formula, symmetry, case, functional, remark, result
InGaZnO4, P2/m, "W on In's site next to a vacancy of In, Ga and Zn ordered in rows, charge 0, on the In site with 6 O at 2.15 to 2.21 Å and the In site with 6 O at 2.17 to 2.23 Å, atom: O with 1 W at 1.83 Å, 1 Ga at 2.07 Å and 1 In at 2.43 Å, 1.8 Å from the defect", PBEsol ΔSCF on r²SCAN geometries, such values missed their lab check, core-level O 1s binding-energy shift (relative to the same site in the perfect crystal) 0.76 eV; core-level O 1s binding-energy shift (relative to the mean over O's sites in the perfect crystal) 0.63 eV
"Si0.5Ge0.5(100) passivated with OH on the Si end and H on the Ge end of every dimer, switching sides from one dimer to the next in the row", -, "O atom (bonded to 2 Si of the surface; one of 3 alike) of reacted O3 (split into 3 × O (on Si)), coverage 0.82 × 10¹⁴ cm⁻²", HSE06 ΔSCF on r²SCAN+rVV10 geometries, not checked against measurements; one random arrangement of the alloy; other products may be lower, core-level O 1s binding-energy shift (relative to O bonded to O in gaseous O3) -6.34 eV
hydroxylated α-Al2O3 (0001) facet with bridge-bonded OH at a surface concentration of 15.3/nm², -, "O atom (bonded to C and Hf; accepting an H bond from O; one of 4 alike) of intact adsorbed Hf(OEt)4, coverage 0.73 × 10¹⁴ cm⁻²", PBEsol ΔSCF on r²SCAN+rVV10 geometries, not checked against measurements, core-level O 1s binding-energy shift (relative to O bonded to C and Hf in gaseous Hf(OEt)4) -0.75 eV
HfO2/SiO2 doped with Al on (001)-oriented Si, -, O atom (bonded to 4 Hf at 2.08 to 2.42 Å; 4.8 Å into the amorphous HfO2 from the SiO2/HfO2 interface nearest the channel's upper face) in a stack, r²SCAN ΔSCF on HSE06 geometries, atoms' shifts narrowly missed their lab check; one small model of the interface; a final state kept from drawing electrons into an empty level; includes this model's interface dipole, core-level O 1s binding-energy shift (relative to the mean line inside the amorphous SiO2 on the channel's upper face) -0.84 eV
Ti3AlC(001)/monoclinic HfO2(001)/Ti3AlC(001), -, O atom (bonded to 4 Hf at 2.06 to 2.33 Å; 3.9 Å into the monoclinic HfO2(001) from the electrode's outer plane) in a stack, r²SCAN ΔSCF, atoms' shifts narrowly missed their lab check; one small model of the interface; the stack's own moments are left out; the shift's zero is unsure by a few tenths of an eV, core-level O 1s binding-energy shift (relative to the mean line 3 to 5.5 Å from the metal in the monoclinic HfO2(001)) 0.14 eV
β-Si3N4(0001) with 6.0 NH2 and 6.0 NH per nm², -, "O atom (bonded to C and Ti; accepting an H bond from N; one of 4 alike) of intact adsorbed Ti(OiPr)4, coverage 0.67 per nm²", HSE06 ΔSCF on r²SCAN+rVV10 geometries, not checked against measurements, core-level O 1s binding-energy shift (relative to O bonded to C and Ti in gaseous Ti(OiPr)4) -1.71 eV
"amorphous mixed oxide of indium, gallium and zinc in the atomic proportions 2:1:1", -, "O atom (neighbours Zn at 1.89 Å (which has 4 O), Zn at 1.96 Å (4 O), In at 2.09 Å (5 O), Zn at 2.19 Å (5 O); 2.5 Å from the defect) at an O vacancy (charge +2; the missing O was bonded to 3 In and 1 Zn; nearest metals In at 2.1 Å, In at 2.4 Å, Zn at 2.5 Å, In at 2.8 Å and Zn at 3.1 Å)", HSE06 ΔSCF on r²SCAN geometries, "not checked against measurements; a learned potential made the glass; includes a lasting rearrangement of the glass; without the cell's charged background, about 0.2 eV higher per unit of positive charge", core-level O 1s binding-energy shift (relative to its element's mean in the defect-free film) -0.34 eV
uncovered (111) face of rhodium, -, "O atom (in CO; bonded to C; one of 2 alike) of reacted Mo(CO)6 (split into C4MoO4 (on Rh) and 2 × CO (on Rh)), coverage 1.01 × 10¹⁴ cm⁻²", r²SCAN ΔSCF on r²SCAN+rVV10 geometries, not checked against measurements; other products may be lower, "core-level O 1s binding-energy shift (relative to O bonded to C in gaseous hexacarbonylmolybdenum, after adding the adsorbate-free surface's work function) -4.38 eV; initial-state part of the O 1s shift (relative to O bonded to C in gaseous hexacarbonylmolybdenum, after adding the adsorbate-free surface's work function) -1.42 eV; final-state (screening) part of the O 1s shift (relative to O bonded to C in gaseous hexacarbonylmolybdenum, after adding the adsorbate-free surface's work function) -2.96 eV"
"O-terminated TiN(111) (1 ML of O on the sites of the next N layer, with H on one third of the O atoms)", -, "O atom (bonded to 3 Ti of the surface) of reacted OH (split into O (on Ti) and H2O (with OH from the slab, with no bond to the surface)), coverage 1.08 × 10¹⁴ cm⁻²", PBEsol ΔSCF on r²SCAN+rVV10 geometries, not checked against measurements; an idealized termination; other products may be lower, "core-level O 1s binding-energy shift (relative to O bonded to 2 H in gaseous H2O, after adding the adsorbate-free surface's work function) -6.19 eV"
low-cristobalite SiO2 (101) facet terminated by single silanols at 4.9/nm², -, "O atom (in C9H24HfN3O3; bonded to H and O) of the adsorbed product of the step O-Hf(NEtMe)3* + O3 → O-Hf(NEtMe)2(NMeCHMe-OOOH)* (earlier: Hf(NEtMe)4 binds at O-H and loses NEtMe as HNEtMe), coverage 0.61 × 10¹⁴ cm⁻²", PBEsol ΔSCF on r²SCAN+rVV10 geometries, "not checked against measurements; the product may have lower forms; less sure, as electrons probably drifted into a level that the hole pulls down", core-level O 1s binding-energy shift (relative to O bonded to O in gaseous O3) -2.18 eV
amorphous SiO2 with a monoclinic HfO2(001) overlayer, -, O atom (bonded to 4 Hf at 2.07 to 2.79 Å; 1.9 Å from the defect's centre; 2.2 Å into the monoclinic HfO2 from the interface) at an O vacancy (charge +2; 1.5 Å into the monoclinic HfO2 from the interface) in a stack, PBEsol ΔSCF on HSE06 geometries, atoms' shifts narrowly missed their lab check; one small model of the interface, core-level O 1s binding-energy shift (relative to the mean line inside the monoclinic HfO2 without the defect) 1.14 eV; initial-state part of the O 1s shift (relative to the mean line inside the monoclinic HfO2 without the defect) 1.25 eV; final-state (screening) part of the O 1s shift (relative to the mean line inside the monoclinic HfO2 without the defect) -0.11 eV
a-In-Zn-O (cation ratio In:Zn = 1:1), -, "O atom (neighbours In at 2.05 Å (which has 5 O), In at 2.09 Å (5 O), In at 2.18 Å (6 O); 2.54 Å from the defect) at an O vacancy (charge 0; the missing O was bonded to 4 In; nearest metals In at 1.9 Å, In at 2.1 Å, In at 2.2 Å, In at 2.4 Å and Zn at 3.5 Å)", LAK ΔSCF on r²SCAN geometries, not checked against measurements; a learned potential made the glass; it may ionize in a larger cell, core-level O 1s binding-energy shift (relative to its element's mean in the defect-free film) -0.13 eV
monoclinic hafnium dioxide, -, "gold interstitial, charge +1, atom: O with 1 Au at 2.07 Å and 3 Hf at 2.15 to 2.22 Å, 2.1 Å from the defect", HSE06 ΔSCF on r²SCAN geometries, such values missed their lab check, core-level O 1s binding-energy shift (relative to the same site in the perfect crystal) 0.75 eV; core-level O 1s binding-energy shift (relative to the mean over O's sites in the perfect crystal) 0.50 eV
amorphous In2O3, -, "O atom (neighbours In at 2.08 Å (which has 6 O), In at 2.13 Å (6 O), In at 2.27 Å (5 O), In at 2.29 Å (6 O)), defect-free, quenched sample 4", LAK ΔSCF on r²SCAN geometries, not checked against measurements; a learned potential made the glass, core-level O 1s binding-energy shift (relative to its element's mean in the defect-free film) 0.17 eV
uncovered (111) face of iridium, -, "O atom (bonded to Mo) of intact adsorbed MoO2Cl2, coverage 0.98 × 10¹⁴ cm⁻²", PBEsol ΔSCF on r²SCAN+rVV10 geometries, "not checked against measurements; partly dissociated, with a bond stretched by over 18%; at best metastable, as a reacted form is lower", "core-level O 1s binding-energy shift (relative to O bonded to Mo in gaseous MoO2Cl2, after adding the adsorbate-free surface's work function) -3.15 eV"
"amorphous mixed oxide of indium, gallium and zinc in the atomic proportions 2:1:2", -, "O atom (neighbours Ga at 1.80 Å (which has 4 O), Zn at 2.04 Å (5 O), In at 2.07 Å (6 O); 2.8 Å from the defect) at interstitial H (charge -1; as H on metal; nearest metals Zn at 1.7 Å, In at 1.8 Å, In at 2.4 Å, In at 3.1 Å and Zn at 3.6 Å)", r²SCAN ΔSCF, "not checked against measurements; a learned potential made the glass; usually not the lowest form at this charge; without the cell's charged background, about 0.2 eV higher per unit of positive charge", core-level O 1s binding-energy shift (relative to its element's mean in the defect-free film) -0.84 eV
"amorphous mixed oxide of indium, gallium and zinc in the atomic proportions 1:2:1", -, "O atom (of a hydroxyl; neighbours Ga at 2.05 Å (which has 5 O), In at 2.15 Å (3 O); H at 0.969 Å; 0.97 Å from the defect) at interstitial H (charge -1; as a hydroxyl; nearest metals Ga at 2.4 Å, In at 2.5 Å, Ga at 3.0 Å, In at 3.3 Å and Ga at 3.3 Å)", LAK ΔSCF on r²SCAN geometries, "a learned potential made the glass; metals trap two of the electrons, and in HSE06 such forms are almost never as stable as charge +1; includes a lasting rearrangement of the glass; without the cell's charged background, about 0.2 eV higher per unit of positive charge", core-level O 1s binding-energy shift (relative to its element's mean in the defect-free film) 1.22 eV
amorphous In-Ga-Zn oxide (In:Ga:Zn = 3:1:2), -, "O atom (of a hydroxyl; neighbours Ga at 1.84 Å (which has 4 O), In at 2.21 Å (6 O); H at 0.966 Å; 0.97 Å from the defect) at interstitial H (charge -1; as a hydroxyl; nearest metals Ga at 2.3 Å, In at 2.7 Å, In at 2.7 Å, Zn at 3.1 Å and In at 3.2 Å)", r²SCAN ΔSCF, "a learned potential made the glass; metals trap two of the electrons, and in HSE06 such forms are almost never as stable as charge +1; includes a lasting rearrangement of the glass; without the cell's charged background, about 0.2 eV higher per unit of positive charge", core-level O 1s binding-energy shift (relative to its element's mean in the defect-free film) 1.28 eV
pristine monoclinic ZrO2(-111), -, "O atom (bonded to C; one of 3 alike) of intact adsorbed Mo(CO)6, coverage 0.75 × 10¹⁴ cm⁻²", r²SCAN ΔSCF on r²SCAN+rVV10 geometries, not checked against measurements, core-level O 1s binding-energy shift (relative to O bonded to C in gaseous hexacarbonylmolybdenum) -1.60 eV; initial-state part of the O 1s shift (relative to O bonded to C in gaseous hexacarbonylmolybdenum) -0.54 eV; final-state (screening) part of the O 1s shift (relative to O bonded to C in gaseous hexacarbonylmolybdenum) -1.06 eV
atomistic model 2 of SiO2 on the (110) surface of silicon, -, "O atom (bonded to 2 Si at 1.61 Å with an angle of 123°; 3.5 Å from the defect's centre; 0.4 Å into the amorphous SiO2 from the interface) at a Si dangling bond (backed by three Si, a centre of the Pb family) (charge +1; 2.6 Å into the Si from the interface) in a stack", r²SCAN ΔSCF on HSE06 geometries, atoms' shifts narrowly missed their lab check; one small model of the interface, core-level O 1s binding-energy shift (relative to the same atom without the defect) 0.40 eV
amorphous HfO2 sandwiched between two Ru(0001) electrodes, -, O atom (bonded to 4 Hf at 2.18 to 2.33 Å; 2.2 Å from the defect's centre; 4.6 Å into the amorphous HfO2 from the electrode's outer plane) at an O vacancy (3.3 Å into the amorphous HfO2 from the electrode's outer plane) in a stack, r²SCAN ΔSCF, "atoms' shifts narrowly missed their lab check; one small model of the interface; the stack has a lower, rebuilt form; the shift's zero is unsure by a few tenths of an eV", core-level O 1s binding-energy shift (relative to the mean line 3 to 5.5 Å from the metal in the amorphous HfO2 without the defect) 0.79 eV
a-In-Ga-O (cation ratio In:Ga = 1:2), -, "O atom (of a hydroxyl; neighbours Ga at 1.89 Å (which has 5 O), In at 2.22 Å (6 O); H at 0.995 Å; 0.99 Å from the defect) at interstitial H (charge +1; as a hydroxyl; nearest metals Ga at 2.4 Å, Ga at 2.5 Å, In at 2.6 Å, In at 2.9 Å and In at 3.1 Å)", LAK ΔSCF on r²SCAN geometries, "a learned potential made the glass; without the cell's charged background, about 0.2 eV higher per unit of positive charge", core-level O 1s binding-energy shift (relative to its element's mean in the defect-free film) 0.72 eV
amorphous In-Zn oxide (In:Zn = 1:2), -, "O atom (of a hydroxyl; neighbours In at 2.24 Å (which has 6 O), In at 2.26 Å (6 O), In at 2.28 Å (3 O); H at 1.005 Å; 1.0 Å from the defect) at interstitial H (charge -1; as a hydroxyl; nearest metals In at 2.6 Å, Zn at 2.7 Å, In at 2.8 Å, Zn at 2.8 Å and Zn at 2.9 Å)", r²SCAN ΔSCF, "a learned potential made the glass; metals trap two of the electrons, and in HSE06 such forms are almost never as stable as charge +1; includes a lasting rearrangement of the glass; without the cell's charged background, about 0.2 eV higher per unit of positive charge", core-level O 1s binding-energy shift (relative to its element's mean in the defect-free film) 0.76 eV
a-HfO2 between two TiN(001) contacts (5.2 extra O/nm²), -, "O atom (bonded to 1 B at 1.42 Å, 1 Ti at 2.06 Å and 1 Hf at 2.12 Å; bonded to the added B; 1.9 Å into the amorphous HfO2 from the electrode's outer plane) at interstitial B (2.4 Å into the amorphous HfO2 from the electrode's outer plane) in a stack", r²SCAN ΔSCF, "atoms' shifts narrowly missed their lab check; one small model of the interface; the stack has a lower, rebuilt form; includes a wider rearrangement of the stack; the shift's zero is unsure by a few tenths of an eV", core-level O 1s binding-energy shift (relative to the mean line 3 to 5.5 Å from the metal in the amorphous HfO2 without the defect) 1.64 eV
"amorphous mixed oxide of indium, gallium and zinc in the atomic proportions 4:1:1", -, "O atom (neighbours In at 2.07 Å (which has 5 O), In at 2.10 Å (5 O), In at 2.12 Å (4 O), In at 2.53 Å (6 O); 2.79 Å from the defect) at an O vacancy holding two H (charge 0; as two H on metals; the missing O was bonded to 4 In; nearest metals In at 2.2 Å, In at 2.2 Å, In at 2.2 Å, In at 2.3 Å and In at 3.7 Å)", r²SCAN ΔSCF, not checked against measurements; a learned potential made the glass; includes a lasting rearrangement of the glass, core-level O 1s binding-energy shift (relative to its element's mean in the defect-free film) -0.02 eV
"amorphous mixed oxide of indium, gallium and zinc in the atomic proportions 5:1:3", -, "O atom (neighbours In at 2.13 Å (which has 5 O), Zn at 2.14 Å (5 O), In at 2.19 Å (6 O), In at 2.41 Å (6 O); 3.87 Å from the defect) at interstitial H (charge -1; as H on metal; nearest metals In at 2.0 Å, In at 2.1 Å, In at 2.3 Å, Zn at 2.8 Å and Ga at 3.4 Å)", r²SCAN ΔSCF, "not checked against measurements; a learned potential made the glass; usually not the lowest form at this charge; without the cell's charged background, about 0.2 eV higher per unit of positive charge", core-level O 1s binding-energy shift (relative to its element's mean in the defect-free film) -0.62 eV
amorphous Al2O3/monolayer WSe2 stack, -, O atom (bonded to 2 Al at 1.69 to 1.72 Å with an angle of 117°; 1.7 Å into the amorphous Al2O3 from the interface) in a stack, PBEsol ΔSCF on HSE06+D3(BJ) geometries, atoms' shifts narrowly missed their lab check; one small model of the interface, core-level O 1s binding-energy shift (relative to the mean line inside the amorphous Al2O3) -1.72 eV; initial-state part of the O 1s shift (relative to the mean line inside the amorphous Al2O3) -1.44 eV; final-state (screening) part of the O 1s shift (relative to the mean line inside the amorphous Al2O3) -0.28 eV
SiO2/Si0.75Ge0.25(110) strained to Si, -, O atom (bonded to 2 Si at 1.62 Å with an angle of 147°; 1.6 Å from the defect's centre; 1.9 Å into the amorphous SiO2 from the interface) at a Si dangling bond (backed by two O and one Si) (charge 0; spin moment 1 μB; 1.4 Å into the amorphous SiO2 from the interface) in a stack, r²SCAN ΔSCF on HSE06 geometries, atoms' shifts narrowly missed their lab check; one small model of the interface; the mean of any spin-split line, core-level O 1s binding-energy shift (relative to the mean line inside the amorphous SiO2 without the defect) -0.81 eV
adsorbate-free β-Ga2O3(010), -, "O atom (in C5HF6O2; bonded to C, and to Ga of the surface) of reacted hexafluoroacetylacetone (enol) (split into C5HF6O2 (on Ga and O) and H (on O)), coverage 0.73 × 10¹⁴ cm⁻²", PBEsol ΔSCF on r²SCAN+rVV10 geometries, "not checked against measurements; the surface is metastable, as it has a lower form; other products may be lower", core-level O 1s binding-energy shift (relative to O bonded to C in gaseous Hhfac) -1.46 eV
rutile GeO2, P42/mnm, "Y on Ge's site, charge -1, atom: O with 2 Ge at 1.82 Å and 1 Y at 2.13 Å, 2.1 Å from the defect", HSE06 ΔSCF on r²SCAN geometries, such values missed their lab check, core-level O 1s binding-energy shift (relative to the perfect crystal) -1.11 eV
"bare NiSi(010), in the setting Pnma, whose b is the shortest axis", -, "O atom (bonded to C) of intact adsorbed CO, coverage 0.89 per nm²", RPBE ΔSCF on r²SCAN+rVV10 geometries, "not checked against measurements; the thin slab distorts; the surface is metastable, as it has a lower form", "core-level O 1s binding-energy shift (relative to O bonded to C in gaseous CO, after adding the adsorbate-free surface's work function) -5.30 eV"
clean Si(100)-p(2×2) with buckled dimers, -, "O atom (bonded to H and C) of intact adsorbed acetylacetone (enol), coverage 0.85 × 10¹⁴ cm⁻²", r²SCAN ΔSCF on r²SCAN+rVV10 geometries, "not checked against measurements; at best metastable, as a reacted form is lower", core-level O 1s binding-energy shift (relative to O bonded to H and C in gaseous Hacac) -1.65 eV; initial-state part of the O 1s shift (relative to O bonded to H and C in gaseous Hacac) 0.19 eV; final-state (screening) part of the O 1s shift (relative to O bonded to H and C in gaseous Hacac) -1.84 eV